DFT results

Formula & Symmetry & Case & Theory & Remark & ⁹¹Zr hyperfine interaction tensor eigenvalue closest to zero [MHz] & Intermediate-magnitude principal value of the ⁹¹Zr hyperfine tensor [MHz] & ⁹¹Zr hyperfine interaction tensor eigenvalue of greatest magnitude [MHz] \\
\hline
monoclinic ZrO2 & P21/c & interstitial H, charge 0, spin 1/2, about C1 symmetry, nucleus: Zr with 7 O at 2.08 to 2.26 Å, 3.24 Å from the atom with the most spin & hybrid DFT (HSE06) & hardly checked against measurements for such a metal; this charge is never the stable one; much of the isotropic part may be the PAW potential's error; the isotropic part is numerically unsure by about 3 MHz; the orbital term is left out, and may be large; the isotropic part lacks core polarization & 11.3 & 26.7 & 31.0 \\
monoclinic ZrHfO$_{4}$ & Pc, No. 7 & Ga on the Hf site (Ga$_{Hf}$), polar orthorhombic phase, Hf and Zr in alternate (001) planes, charge -2, spin 1/2, about C1 symmetry, nucleus: Zr with 7 O at 2.01 to 2.29 Å, 3.46 Å from the atom with the most spin & hybrid DFT (HSE06) & this charge is never the stable one; the isotropic part is numerically unsure by about 3 MHz; the isotropic part lacks core polarization & -2.77 & -3.48 & -4.95 \\